Simulation summary

C18H8Cl2F3N5O2 [P-1]
functional: r²SCAN+rVV10
calculated VBM–CBM gap: 2.18 eV